{"formula": "MoWS4", "sg": "P-6m2", "case": "-0.8% biaxial strain in the (0001) plane", "xc": "optB88-vdW", "me* [m₀]": 0.58}
{"formula": "InNi2BiSb2", "sg": "R3m", "xc": "DFT (PBE)", "remark": "doubtful", "mean density of states in a window of roughly ±0.2 eV centred on EF [states/eV per atom]": 0.507}
{"formula": "ZnSnO2", "sg": "P4mm", "xc": "HSE06@PBE", "computed energy gap [eV]": 2.2}
{"formula": "ZnGaAlO4", "sg": "Imma", "xc": "MACE-MPA-0+D3(BJ) (machine-learned potential)", "ΔHf [eV atom⁻¹]": -2.4}
{"formula": "Hg2STe", "sg": "Pmmn", "xc": "DFT (PBE)", "remark": "doubtful: it includes the strain energy of another functional's geometry", "ΔHf [eV atom⁻¹]": 0.1}
{"formula": "tetragonal PbTiO3", "case": "under biaxial strain of -2% in the (001) plane", "experiment": "unstrained PbTiO3 (tetragonal perovskite, P4mm): a = 3.902, c = 4.143 Å", "xc": "DFT (PBEsol)", "remark": "doubtful", "lattice parameter c [Å]": 4.497}
{"formula": "CaSrHf2O6", "sg": "Amm2", "xc": "SevenNet-l3i5 (machine-learned potential)", "remark": "without LO-TO splitting", "highest phonon wavenumber at q = 0 (without LO–TO splitting) [cm-1]": 766}
{"formula": "MoIrSiGe", "sg": "Pmm2", "xc": "WC", "computed energy gap [eV]": 0.0}
{"formula": "Fe3Pt2Ni5", "sg": "C2/m", "case": "+3% biaxial strain in the (001) plane", "xc": "DFT-LDA", "mean density of states in a window of roughly ±0.2 eV centred on EF [states/eV per atom]": 1.229, "spin polarization near EF [%]": -67.58, "highest spin moment of any atom [Bohr magnetons]": 2.861}
{"formula": "AuAsP2O7", "sg": "C2", "case": "on the lattice of AuSbP2O7", "xc": "PBE0@PBE", "computed minimum vertical band gap [eV]": 4.681}
{"formula": "Cd2SeTe", "sg": "R3m", "case": "-2% biaxial strain in the (0001) plane", "xc": "PET-OMAD-S (machine-learned potential)", "remark": "without LO-TO splitting", "highest phonon wavenumber at q = 0 (without LO–TO splitting) [cm-1]": 179}
{"formula": "Zr3Ag4Ge2", "sg": "P-62m", "case": "under biaxial strain of -2% in the (0001) plane", "xc": "DFT (PBE)", "mean density of states in a window of roughly ±0.2 eV centred on EF [states/eV per atom]": 0.417, "strain energy [meV per atom]": 3.141, "average in-plane normal stress (+ tensile, − compressive) [GPa]": -1.670}
{"formula": "HfTaTi6Si8", "sg": "Pmm2", "xc": "DFT (PBEsol)", "mean density of states in a window of roughly ±0.4 eV centred on EF [states/eV per atom]": 0.588}
{"formula": "VReS4", "sg": "P-6m2", "xc": "PBE+D3(BJ)", "mean density of states in a window of roughly ±0.2 eV centred on EF [states/eV per atom]": 0.895}
{"formula": "In2AlAs2Sb", "sg": "Imm2", "case": "under biaxial strain of +1.2% in the (010) plane", "xc": "DFT (PBE)", "computed energy gap [eV]": 0.0}
{"formula": "spinel NiCo2S4", "case": "+1.5% strain applied along the [001] axis", "xc": "DFT (PBEsol)", "theoretical density [g cm⁻³]": 5.175, "average nearest-neighbour interatomic distance [Å]": 2.164, "min. Co–1NN distance [Å]": 2.218, "distance from cobalt to the furthest atom in its first coordination sphere [Å]": 2.231, "mean lateral strain ε_lat [%]": -0.441}